Crystal, Method, Remark, Result
"glassy BN:H (61 at.% B, 8 at.% N and 31 at.% H, ρ = 1.175 g/cm³)", r2SCAN+rVV10, a learned potential made the glass, Young's modulus (Y) 36.4 GPa; CN_avg 5.32; average bond distance 1.747 Å; energy of formation -0.0697 eV atom⁻¹; mean normal stress (positive in compression) -0.64 GPa
"glassy BN (atomic ratio B:N = 64:36, ρ = 2.795 g/cm³)", r2SCAN+rVV10, a learned potential made the glass, Young's modulus (Y) 447 GPa; CN_avg 4.05; average bond distance 1.618 Å; energy of formation -0.558 eV atom⁻¹; mean normal stress (positive in compression) 2.8 GPa
amorphous B64Si22C9N5 at 2.247 g/cm³, r2SCAN+rVV10, a learned potential made the glass, Young's modulus (Y) 197 GPa; average bond distance 1.868 Å; energy of formation 0.230 eV atom⁻¹; mean normal stress (positive in compression) -7.2 GPa
amorphous C45B20Si20N15 at 2.854 g/cm³, r2SCAN+rVV10, a learned potential made the glass, Young's modulus (Y) 333 GPa; CN_avg 3.66; average bond distance 1.676 Å; energy of formation 0.0140 eV atom⁻¹; mean normal stress (positive in compression) 3.4 GPa
glassy SiC0.538 (ρ = 2.611 g/cm³), r2SCAN+rVV10, a learned potential made the glass, Young's modulus (Y) 198 GPa; average bond distance 2.056 Å; energy of formation 0.231 eV atom⁻¹; mean normal stress (positive in compression) -4.9 GPa
amorphous C at 3.149 g/cm³, r2SCAN+rVV10, a learned potential made the glass, Young's modulus (Y) 759 GPa; CN_avg 3.76; average bond distance 1.534 Å; energy of formation 0.601 eV atom⁻¹; mean normal stress (positive in compression) 2.3 GPa
glassy BC4 (ρ = 3.084 g/cm³), r2SCAN+rVV10, a learned potential made the glass, Young's modulus (Y) 623 GPa; CN_avg 3.92; average bond distance 1.562 Å; energy of formation 0.543 eV atom⁻¹; mean normal stress (positive in compression) 15 GPa
"glassy C:H (75 at.% C and 25 at.% H, ρ = 2.624 g/cm³)", r2SCAN+rVV10, a learned potential made the glass, Young's modulus (Y) 454 GPa; CN_avg 3.57; average bond distance 1.497 Å; energy of formation 0.375 eV atom⁻¹; mean normal stress (positive in compression) 17 GPa